CsIrTe2 (R-3m) by SevenNet-l3i5 (machine-learned potential) => lowest optical phonon at the zone centre (negative if imaginary) 45.61 cm⁻¹
tetragonal Hg2SnGeP4 (#82) by PBEsol+D3(BJ) => calculated band gap 0.00 eV
orthorhombic MgGeO3 (#51) by rev-vdW-DF2 => formation energy -2.27 eV/atom; vs lab value: MgGeO3 (phase not stated): formation enthalpy -1208.3 kJ/mol (298 K)
cubic HfPd2Sn (#225), at the lattice parameters of LiPd2Sn by DFT-HSE06 => calculated band gap 0.00 eV
La2Ge2Te (R-3m) by DFT-PBEsol (remark: without LO-TO splitting) => highest zone-center phonon frequency 179 cm-1
CaMgVI6 (P312) by vdW-DF-cx => net magnetic moment 0.33 μB/atom
monoclinic TlHI2 (#15) by r²SCAN+rVV10 (remark: doubtful) => mean electron effective mass 0.47 m_e
hexagonal ZrAuAl (#186), at the lattice parameters of ZrAuGa by DFT-PBEsol => resistivity times mean free path, ρλ (along c) 36.89 10⁻¹⁶ Ω m²